Computed values

HSE06 predicts that Zr-doped wurtzite Zn0.67Mg0.33O with Zr on 4.17% of cation sites and charge-compensating vacancies on 4.17% of cation sites (fully relaxed, single Zn28Mg16Zr2O48 SQS) (remark: not checked against measurements) has a thickness coupling coefficient kt² of 13.7 %. r²SCAN predicts that a Ga atom (with a share of the trapped electrons; neighbours O at 1.82, 1.85 and 1.88 Å; nearest metal In at 2.65 Å; 1.9 Å from the defect) at an O vacancy holding one H (charge -1; as H on metal; the missing O was bonded to 2 In and 1 Ga; nearest metals Ga at 1.9 Å, In at 2.0 Å, In at 2.2 Å, Zn at 3.3 Å and Zn at 3.4 Å) in InGaZnO4 in a low-density amorphous state at 4.75 g/cm³ (remark: a learned potential made the glass; the structure isn't a minimum in HSE06; metals trap two of the electrons, and in HSE06 such forms are almost never as stable as charge +1) has a sphere-projected s population difference for the same atom (defective minus defect-free) of 0.06. r²SCAN predicts that cleavage through a sheet of P on N sites in the (10-10) plane of AlN (P63mc) (wurtzite structure, 1.62 P per nm² or 1 per 4 primitive cells of the plane, neutral cell, cut between atomic planes 1.79 Å apart, with Al and N outermost on both sides, with P on the relaxed surface after cleaving) (remark: may depend on the slab's thickness; on a k-mesh that may miss the band edges) has a calculated energy gap of the slab with surface states taken into account of 2.44 eV. CCSD(T)//ωB97X-D3(BJ) gives electron-impact cracking of AsOI gas to AsO⁺ + I + 2e⁻ (remark: not checked against measurements) a thermodynamic threshold (T = 0 K) of 10.37 eV. HSE06 on r²SCAN+rVV10 geometries predicts that zinc and titanium co-doped zinc blende AlN, 12.5 at.% Zn and 12.5 at.% Ti on the cation sublattice (fully relaxed, single Al36Zn6Ti6N48 SQS) (remark: this method missed its lab check) has a calculated band gap (counting any defect levels) of 2.82 eV. transition-state theory on r²SCAN+rVV10 predicts that the reaction Si-O + H2O → Si-OH + H-O of one molecule with one Si-O bond in ZrSiO4 (amorphous) (attack at Si with 4 O nearest neighbors, breaking a typical 1.67 Å bond to O, which has 1 Si and 2 Zr neighbors and bond angles of 126° and 129° with that bond) (remark: not checked against measurements; a learned potential made the glass; other bonds change too; may be several orders of magnitude too high; the search is unsure in glasses with a metal; the attacked bond doesn't fully break; no tunnelling or back reaction) has a common logarithm of the rate per bond in s⁻¹ at sorption equilibrium with 1 bar of gas at 25 °C of -23.5. r²SCAN predicts that Cl on Si's site in HfSi2 (Cmcm) (the 4c Si site whose nearest neighbor is Si at 2.58 Å) (remark: not checked against measurements) has a defect formation energy relative to the lowest-energy Cl site at the Hf-rich limit where a native defect becomes spontaneous of 0.00 eV, a defect formation energy relative to the lowest-energy Cl site at the Si-rich limit where a native defect becomes spontaneous of 0.00 eV and a formation energy relative to the most stable Cl site, at the midpoint of the chemical potential range of 0.00 eV. rev-vdW-DF2//r²SCAN+rVV10 predicts that the reaction MoCl5 → MoCl4* + Cl* at a full inhibitor layer of ethanol (bound by EtOH + OH* → C2H5O* + H2O; 5.4 per nm²) on non-crystalline Al2O3 with 7.2 surface OH groups per square nanometer (simulation cell cross-section 1.11 nm²) (remark: not checked against measurements; one patch of a glass that a learned potential made; the slab has a lower form) has an energy of the adsorbed products relative to the separated reactants of 0.45 eV. r²SCAN-D4/SMD//B3LYP-D4 with 12 explicit outer waters predicts that the aqueous-phase deprotonation step [Hf(HPO4)(OH)2(H2O)3] → [Hf(HPO4)(OH)3(H2O)2]⁻ + H⁺ (ligand, in any protonation state: phosphate) (remark: the same calculation in ωB97M-V/SMD missed its lab check; the method's mean absolute error on like measurements is 2.6 log units) has an acid dissociation constant (pKa) at 25 °C of 2.3. scalar-relativistic Hartree-Fock gives an isolated pair of neutral Rb and Rh atoms (lowest electronic state found, relative to the separate atoms) (remark: not checked against measurements) an interaction energy at a separation of 1.3 Å of 50.04 eV, an interaction energy at a separation of 1.4 Å of 32.74 eV, an interaction energy at a separation of 1.5 Å of 21.58 eV, an interaction energy at a separation of 1.6 Å of 14.39 eV, an interaction energy at a separation of 1.8 Å of 6.966 eV and an interaction energy at a separation of 2 Å of 3.794 eV. transition-state theory on HSE06-D3(BJ)//r²SCAN+rVV10 predicts that the etch step (*Si)2(*SiF)Si• + SF6(g) → (*Si)2(*SiF)SiF + SF5(g) (the dangling bond taking F from SF6) on Si(100)-(2×1), with one F on each dimer atom (1.18 nm² cell) (remark: this method missed its lab check on barriers; semilocal DFT tends to lower or remove radicals' barriers) has a base-10 logarithm of the forward rate per unoccupied site in s⁻¹, from the gas at 1 Torr, 25 °C of -4.6, a base-10 logarithm of the forward rate per unoccupied site in s⁻¹, from the gas at 1 Torr, 250 °C of -1.1, a base-10 logarithm of the forward rate per unoccupied site in s⁻¹, from the gas at 1 Torr, 600 °C of 1.0, a log10 of the kinetic constant in s⁻¹ for the adsorbed molecule passing over the barrier at 25 °C of 2.5, a log10 of the kinetic constant in s⁻¹ for the adsorbed molecule passing over the barrier at 250 °C of 7.2 and a log10 of the kinetic constant in s⁻¹ for the adsorbed molecule passing over the barrier at 600 °C of 9.8. optB86b-vdW on r²SCAN geometries predicts that Co on Si's site in TaSi2 (P6222) has a local magnetic moment on Co of 0.3 μB. r²SCAN predicts that cubic copper (Fm-3m) (under (001)[100] shear, all other stress components relaxed) has an elastic strain energy per atom at a shear strain of 12.2% of 38.1 meV atom⁻¹. r²SCAN + Boltzmann transport with a constant mean free path gives NaSn2As2 (R-3m) (r2SCAN structure) (remark: not checked against measurements; without dispersion, so weakly bound layers or chains may lie too far apart) a transverse orbital magnetoresistance Δρ/ρ at Bλ = 100 T nm (averaged over three axes) of 0.92 %, a transverse orbital magnetoresistance Δρ/ρ at Bλ = 1000 T nm (averaged over three axes) of 40 %, a relative resistivity change from orbital motion in a longitudinal magnetic field, averaged over three axes at Bℓ = 100 T nm of 0.53 % and a relative resistivity change from orbital motion in a longitudinal magnetic field, averaged over three axes at Bℓ = 1000 T nm of 21 %. RPBE//r²SCAN+rVV10 predicts that a neutral P atom on Si's site in bromine-terminated Si(001)-2×1 surface (periodic surface cell, 2.36 nm²) (remark: r2SCAN+rVV10 missed its lab check) has a segregation energy from the ninth to the sixth atomic layer, negative if favourable of 0.00 eV and a segregation energy from the ninth atomic layer to the top atomic layer, with that site's Br gone to the gas as ½ Br2 (negative if favourable) of 0.08 eV. HSE06 ΔSCF on r²SCAN+rVV10 geometries predicts that a Cl atom (in Cl3Ti; bonded to Ti) of the adsorbed product of the step O-H* + TiCl4 → O-TiCl3* + HCl on OH-terminated m-HfO2(-111) (terminal OH: 2.3 nm⁻², bridging OH: 2.3 nm⁻²) (0.76 nm⁻² coverage) (remark: its lab check passed, but had no case like this; the product may have lower forms) has a Cl 2p3/2 binding energy (referenced to the vacuum level of the adsorbate-free surface, calibrated to one measured line) of 203.25 eV. HSE06 predicts that hydrogen-occupied oxygen vacancy (one H) in a-In-Ga-Zn-O, metal atomic ratio In:Ga:Zn = 1:4:1 (mean over 3 sites with 1×In + 2×Ga around each) (remark: a learned potential made the glass; not checked against measurements) has a lowest elementary-step migration energy of metal-bound H to another metal, charge +1 of 2.17 eV. CCSD(T) with measured sublimation enthalpies and rev-vdW-DF2's formation energy of the solid gives the reaction 3 Ir(C2H4)2Cp(g) + 5 SiH4(g) → Ir3Si5(s) + 3 CpH(g) + 6 C2H4(g) + 17/2 H2(g) a ΔrH(298 K) of -5.44 eV. LAK on r²SCAN geometries gives an O atom (bonded to 1 In, 1 Ga and 1 Zn; 3.12 Å from the defect) at interstitial H (charge -1; as H on metal; nearest metals Zn at 1.7 Å, In at 2.0 Å, In at 2.6 Å, Zn at 3.0 Å and Ga at 3.1 Å) in amorphous oxide with a metal composition of In:Ga:Zn = 1:2:1 (remark: such values missed their lab check; a learned potential made the glass; usually not the lowest form at this charge) a ¹⁷O quadrupolar coupling constant C_Q of 3.52 MHz. r²SCAN+rVV10 gives the reaction NH2* + aniline → NHPh* + NH3 (surface group's replacement) on GaN(10-10) with full NH2 coverage of the surface Ga sites and full H coverage of the surface N sites (one per site) (periodic surface cell, 0.99 nm²) a Ga-N internuclear distance across the new bond in the optimized product structure of 1.90 Å. PBE0-D3(BJ)/SMD//B3LYP-D4 predicts that the aqueous cleavage of the Ge-H bond of GeH(GeH3)2-H (a cluster model of germanium) by HF2⁻ (1 further explicit water, etchant at 1 mol/L, direct path with no adduct) (remark: this method missed its lab check; the change with temperature is unreliable; with so few waters the separated reactants lie too high, so the etchant seems too reactive; ωB97M-V's barriers for Ge and SiGe are far above those from measured etch rates) has a log10 of the pseudo-first-order Eyring rate constant per bond in s⁻¹ at 80 °C and 1 mol/L etchant of -8.2. RPBE//rev-vdW-DF2 gives a layer of H adatoms on ScSi(010) with Sc/Si termination (c < a < b setting) (cell cross-section 1.16 nm^2) (remark: not checked against measurements) an E_f per adsorbate at 0.9 nm⁻² (average, referenced to H2(g)) of -0.31 eV, an E_f per adsorbate at 2.6 nm⁻² (average, referenced to H2(g)) of -0.29 eV, an E_f per adsorbate at 5.2 nm⁻² (average, referenced to H2(g)) of -0.14 eV, an E_f per adsorbate at 6.9 nm⁻² (average, referenced to H2(g)) of -0.07 eV, an E_f per adsorbate at 9.5 nm⁻² (average, referenced to H2(g)) of -0.02 eV and an E_f per adsorbate at 12.0 nm⁻² (average, referenced to H2(g)) of 0.01 eV. CCSD(T)//ωB97X-D3(BJ) gives the vapor-phase elimination of atomic Br from GaCl2Br to give GaCl2 (remark: not checked against measurements) a 0 K bond dissociation energy of 3.58 eV. DD-PBE0 gives N on O's site in amorphous In-Ga-Zn oxide (In:Ga:Zn = 2:1:2) (at an O site originally bonded to Ga at 1.90 Å, In at 2.04 Å, In at 2.11 Å) (remark: a learned potential made the glass; not checked against measurements, and a related check on crystals missed; one site in one model) an energy of the oxygen vacancy filling reaction with half a molecule of N2 (defect charge 0 unfilled and -1 filled, Fermi level at the conduction band minimum, negative if favoured) of 0.38 eV and an energy of the oxygen vacancy filling reaction with half a molecule of N2 (defect charge +2 unfilled and -1 filled, Fermi level at the conduction band minimum, negative if favoured) of -0.05 eV.